First-principles data

crystal & space group & case & functional & remark & result \\
\hline
Au2SiTe4 & I-42m & - & DFT-PBEsol & - & computed E_g 0.0 eV \\
Y5GeTe4 (0 0 1) & I4/m & film thickness 6.0 Å & DFT-HSE06 & doubtful: it includes the strain energy of another functional's geometry & surface energy γ 0.4 J m-2 \\
TaPt intermetallic & Cmcm & (1 1 0) surface plane, film thickness 10.8 Å & DFT-PBEsol & - & work function Φ 4.3 eV \\
Hf2Zn2Ga intermetallic & Cmmm & - & optB88-vdW & - & N(E) within ~0.2 eV of E_F 0.455 states/eV per atom \\
CaZrO3 & - & (010) film, about 10 Å thick (on the ordered crystal's own axes), with Zn for the outermost Ca & HISS & - & VBM depth below vacuum 7.5 eV \\
hafnium platinum sulfide (HfPt3S8) & C2/m & two-dimensional crystal, layer number N = 1 & MACE-MPA-0+D3(BJ) (machine-learned potential) & - & formation enthalpy -0.5 eV per atom \\
Mg5YPt intermetallic & Cmcm & Zn_Pt center, 1/6 substitution & DFT-r2SCAN & - & N(E) within ~0.4 eV of E_F 0.459 states/eV per atom \\
chalcopyrite ZnSnAs2 & I-42d & Sc substituting for Zn, 1 in 8 & r²SCAN+rVV10+SOC & - & energy of substitution -0.4 eV \\
CuInSTe & Cc & (010) surface, 4.1 Å film & HSE03 & doubtful: it includes the strain energy of another functional's geometry & surface energy γ 0.3 J m-2 \\
Y7PbN8 & Fmmm & close pair & PET-OMat-S (machine-learned potential) & - & energy change ΔE on forming the pair from isolated defects -0.040 eV \\
rubidium silver chloride (Rb2AgCl7) & C2/m & neutral v_Cl center (next to 2 Cl), periodic cell with 40 atoms & DFT-PBEsol & - & net spin magnetization integrated over the cell 0.989 Bohr magnetons; max. atomic spin moment m_s 0.276 Bohr magnetons \\
Ta5Sb4 & I4/m & (001) surface, 3.5 Å film & DFT-HSE06 & - & computed E_g 0.0 eV \\
calcium silicide (CaSi3) & I4/mmm & Ti_Ca center (17-fold site), 1/16 substitution & vdW-DF3-opt1 & - & N(E) within ~0.4 eV of E_F 0.368 states/eV per atom \\
Hf2PdCu intermetallic & P4/mmm & - & DFT-PBEsol & without LO-TO splitting & highest optical phonon frequency at Γ 159 1/cm \\
strontium palladium silicide (SrPd4Si4) & - & thin film exposing the (100) face, thickness: approx. 8 Å, indexing: ordered cell, substitution: Ni for outermost Pd & HSE12s+SOC & - & computed E_g 0.0 eV \\
AuPb3 intermetallic & I-42m & (1 1 0) surface plane, film thickness 8.5 Å & HSE12s & doubtful & N(E) within ~0.2 eV of E_F 0.522 states/eV per atom \\